## ZrSiO4 in I41/amd, Mg on Si's site
DFT-HSE06 results
remark: this charge state isn't settled
Mg–O nearest-neighbour bond length for charge +4: 1.91 angstrom
Mg dopant offset from the lattice site at q = +4: 2.13 angstrom
Mg–O nearest-neighbour bond length for charge +3: 1.84 angstrom
Mg dopant offset from the lattice site at q = +3: 1.98 angstrom
Mg–O nearest-neighbour bond length for charge +2: 1.83 angstrom
Mg dopant offset from the lattice site at q = +2: 1.74 angstrom

## ordered inverse spinel Zn2SnO4 in No. 91, Mg on the Sn site
DFT-HSE06 results
Mg–O nearest-neighbour bond length for charge +2: 1.92 angstrom
Mg dopant offset from the lattice site at q = +2: 0.52 angstrom
Mg–O nearest-neighbour bond length for charge +1: 1.97 angstrom
Mg dopant offset from the lattice site at q = +1: 0.32 angstrom
Mg–O nearest-neighbour bond length for charge 0: 2.00 angstrom
Mg dopant offset from the lattice site at q = 0: 0.25 angstrom

## bixbyite La2O3, Mg on the La site, 8a site, CN = 6 (O), d_avg = 2.45 Å
DD-RSH-CAM results
remark: this charge state isn't settled
Mg–O nearest-neighbour bond length for charge +3: 1.96 angstrom
Mg dopant offset from the lattice site at q = +3: 0.75 angstrom